formula & space group & case & method & remark & result & experiment \\
\hline
intermetallic La$_{2}$Rh$_{2}$In$_{3}$ & C2/m & - & DFT (r2SCAN) & - & shortest distance between two atoms 2.784 Å & - \\
Ag2SnS2Se & Cmc21 & (100) surface, 18.3 Å film & HISS+SOC & - & electron affinity 4.2 eV & - \\
Pd2Zn3Al2 & C2/m & - & DFT (LDA) & - & density of states within about 0.2 eV of the Fermi level 0.193 states/eV per atom & - \\
Cs$_{2}$PdS$_{2}$ (cesium palladium sulfide) & Cmc2$_{1}$ & (110) face, 10.6 Å film & DFT-PBEsol & - & computed smallest direct gap 0.590 eV & - \\
Cs2TlAs & P21/m & Hg substituting for Tl, 12.5% Hg & AM05 & doubtful & net spin moment of the cell 0.000 μB; largest spin moment on one atom 0.000 μB & - \\
beta-Si$_{3}$N$_{4}$ & - & - & HSE03 & - & computed widest gap near the Fermi level 5.517 eV; computed gap between filled and empty levels 5.517 eV & Si3N4 (amorphous): band gap 5.0 eV (approximate value) \\
BiSbSeTe$_{2}$ & - & point defect P$_\text{Sb}$ in a sheet, 1 in 7 & WC & doubtful & electron affinity 4.4 eV & - \\
ε-Fe & - & point defect Ir$_\text{Fe}$, 1 in 36 & PBEsol+DMFT & - & largest lasting moment of a d shell in the paramagnet 0.368 μB; largest instantaneous moment of a d shell 1.870 μB & - \\
Ba2Ag5BiS6 & C2/m & Se substituting for S (next to 1 Ag, 3 Ba and 2 Bi), 1 in 18 & DFT-PBEsol & - & substitution energy 0.2 eV & - \\
AuCu5Zn2 & Pbam & - & BLYP & - & density of states within about 0.4 eV of the Fermi level 0.276 states/eV per atom & - \\
NbSi (niobium silicide) & P2$_{1}$3 & - & r2SCAN+SOC & - & density of states within about 0.4 eV of the Fermi level 0.452 states/eV per atom & - \\
LiInF$_{3}$ (lithium indium fluoride) & P$\bar{1}$ & - & hybrid DFT (HSE06) & - & electron effective mass 0.82 electron masses & - \\